Q: What does GGA-PBE give for InGaNAs [No. 25]?
A: The density is 5.843 g/cm³, the mean distance to the nearest neighbour is 2.206 Å, the lattice constant a is 3.565 Å, the lattice constant b is 3.909 Å, the lattice constant c is 5.576 Å and the mean distance from the N site to its 4 nearest neighbours is 2.158 Å.

Q: What does GGA-PBEsol give for CoRuGeSi [Pmn21]?
A: The density is 8.286 g/cm³, the mean distance to the nearest neighbour is 2.357 Å, the lattice constant a is 2.984 Å, the lattice constant b is 5.638 Å, the lattice constant c is 6.212 Å and the mean distance from the Ru site to its 10 nearest neighbours is 2.608 Å.

Task: estimate the GGA-PBEsol result for Zr4CN3 [Pm-3m] (+1.2% biaxial strain in the (001) plane).
Answer: density 7.094 g/cm³, mean distance to the nearest neighbour 2.281 Å, shortest distance from C to its first shell of neighbours 2.281 Å, longest distance from C to its first shell of neighbours 2.318 Å and strain normal to the (001) plane -0.422 %

Q: What does r²SCAN give for CdZn2OTe2 [Cm]?
A: The density is 6.105 g/cm³, the mean distance to the nearest neighbour is 2.254 Å, the lattice constant a is 13.56 Å, the lattice constant b is 4.056 Å, the lattice constant c is 5.479 Å and the β of the conventional cell is 111.7 °.

Task: estimate the GGA-PBEsol result for the cadmium zinc telluride CdZn3Te4 [No. 6].
Answer: density 5.816 g/cm³, mean distance to the nearest neighbour 2.641 Å, lattice constant a 7.152 Å, lattice constant b 4.338 Å, lattice constant c 7.537 Å and β of the conventional cell 90.03 °

Task: estimate the GGA-PBE result for the europium cadmium antimonide EuCd2Sb2 [No. 164] (at 6 GPa).
Answer: density 7.651 g/cm³, mean distance to the nearest neighbour 2.899 Å and mean distance from the Cd site to its 7 nearest neighbours 3.057 Å

Q: What does PBE+D3(BJ) give for bismuth oxysulfide (Bi2O2S) [No. 166]?
A: The density is 8.256 g/cm³, the mean distance to the nearest neighbour is 2.432 Å, the lattice constant a is 3.750 Å, the lattice constant c is 23.89 Å and the mean distance from the S site to its 6 nearest neighbours is 2.927 Å.

Q: What does GGA-PBE give for Lu2In3Zn3 [Pmm2]?
A: The density is 8.763 g/cm³, the mean distance to the nearest neighbour is 2.939 Å, the lattice constant a is 4.315 Å, the lattice constant b is 6.267 Å, the lattice constant c is 6.240 Å and the mean distance from the Zn site to its 12 nearest neighbours is 3.069 Å.

Q: What does GGA-PBE give for Li3SrAlTe4 [P-43m] (+1% biaxial strain in the (001) plane)?
A: The density is 3.707 g/cm³, the mean distance to the nearest neighbour is 2.799 Å, the shortest distance from Al to its first shell of neighbours is 2.662 Å, the longest distance from Al to its first shell of neighbours is 2.662 Å and the strain normal to the (001) plane is -0.968 %.

Task: estimate the GGA-PBE result for the lead tin titanium oxide Pb3SnTi2O9 [No. 123].
Answer: density 8.327 g/cm³, mean distance to the nearest neighbour 2.150 Å, lattice constant a 4.032 Å, lattice constant c 12.02 Å and mean distance from the Sn site to its 6 nearest neighbours 2.046 Å

Q: What does r²SCAN give for Rb4ZnPAs [No. 160]?
A: The density is 3.068 g/cm³, the mean distance to the nearest neighbour is 2.953 Å, the lattice constant a is 5.947 Å, the lattice constant c is 27.20 Å and the mean distance from the Rb site to its first shell of neighbours is 3.820 Å.

Q: What does GGA-PBE give for the bismuth scandium nitride BiScN2 [No. 12]?
A: The density is 8.145 g/cm³, the mean distance to the nearest neighbour is 2.279 Å, the lattice constant a is 11.30 Å, the lattice constant b is 3.403 Å, the lattice constant c is 6.098 Å and the β of the conventional cell is 101.3 °.

Task: estimate the GGA-PBEsol result for NaCl-type tin antimonide.
Answer: density 7.077 g/cm³, mean distance to the nearest neighbour 3.044 Å, lattice constant a 6.089 Å and mean distance from the Sb site to its 6 nearest neighbours 3.044 Å
Experiment gives it a density of 6.94 g/cm³ (B1) and a = 6.13 Å (NaCl type).

Task: estimate the GGA-PBEsol result for Sn5SSe4 [No. 166].
Answer: density 6.064 g/cm³, mean distance to the nearest neighbour 2.946 Å, lattice constant a 4.180 Å, lattice constant c 51.12 Å and mean distance from the Sn site to its 6 nearest neighbours 2.955 Å

Q: What does PBE+D3(BJ) give for LiPNF [No. 160]?
A: The density is 2.656 g/cm³, the mean distance to the nearest neighbour is 1.777 Å, the lattice constant a is 2.817 Å, the lattice constant c is 19.35 Å and the mean distance from the P site to its 3 nearest neighbours is 1.851 Å.

Task: estimate the GGA-PBE result for B6Sb [No. 166].
Answer: density 4.260 g/cm³, mean distance to the nearest neighbour 1.818 Å, lattice constant a 6.463 Å, lattice constant c 12.07 Å and mean distance from the Sb site to its 3 nearest neighbours 2.173 Å

Task: estimate the GGA-PBEsol result for InSbTe4 [Cmmm].
Answer: density 5.944 g/cm³, mean distance to the nearest neighbour 2.917 Å, lattice constant a 9.662 Å, lattice constant b 9.781 Å, lattice constant c 4.417 Å and mean distance from the Te site to its 3 nearest neighbours 2.931 Å

Q: What does GGA-PBEsol give for Li2SnBr4Cl2 [No. 139]?
A: The density is 3.422 g/cm³, the mean distance to the nearest neighbour is 2.736 Å, the lattice constant a is 7.460 Å, the lattice constant c is 9.123 Å and the mean distance from the Li site to its 12 nearest neighbours is 3.569 Å.

Task: estimate the GGA-PBE result for PbIBr [P4/nmm].
Answer: density 6.009 g/cm³, mean distance to the nearest neighbour 3.316 Å, lattice constant a 5.461 Å, lattice constant c 7.672 Å and mean distance from the I site to its 4 nearest neighbours 3.405 Å

Q: What does r²SCAN give for SnSi3 [P3m1]?
A: The density is 3.593 g/cm³, the mean distance to the nearest neighbour is 2.421 Å, the lattice constant a is 4.024 Å, the lattice constant c is 6.689 Å and the mean distance from the Sn site to its 4 nearest neighbours is 2.547 Å.

Task: estimate the GGA-PBEsol result for MgNbMo2 intermetallic [No. 10].
Answer: density 7.822 g/cm³, mean distance to the nearest neighbour 2.689 Å, lattice constant a 2.689 Å, lattice constant b 4.558 Å, lattice constant c 5.431 Å and β of the conventional cell 99.65 °

Task: estimate the PBE+D3(BJ) result for the mercury bismuth oxide HgBiO2 [No. 12].
Answer: density 9.460 g/cm³, mean distance to the nearest neighbour 2.219 Å, lattice constant a 13.24 Å, lattice constant b 3.608 Å, lattice constant c 6.585 Å and β of the conventional cell 99.81 °

Q: What does GGA-PBE give for the calcium scandium hafnium oxide CaSc2HfO6 [No. 155]?
A: The density is 5.343 g/cm³, the mean distance to the nearest neighbour is 2.038 Å, the lattice constant a is 5.614 Å, the lattice constant c is 13.82 Å and the mean distance from the Sc site to its 6 nearest neighbours is 2.109 Å.

Task: estimate the GGA-PBEsol result for In2GaAlP4 [P1] (P1 order with 50% unlike pairs).
Answer: density 4.117 g/cm³, mean distance to the nearest neighbour 2.413 Å, lattice constant a 7.679 Å, lattice constant b 7.690 Å and lattice constant c 7.991 Å